orthorhombic Sr2Rh5Sn4 in Fmmm, No. 69; r2SCAN meta-GGA; Rh 4d orbital occupancy per atom: 8.6; barycentre of the filled part of the Rh 4d band referenced to the Fermi energy: -2.27 eV; Sn 5s orbital occupancy per atom: 1.4; barycentre of the filled part of the Sn 5s band referenced to the Fermi energy: -7.97 eV; Sn 5p orbital occupancy per atom: 2.7; barycentre of the filled part of the Sn 5p band referenced to the Fermi energy: -3.26 eV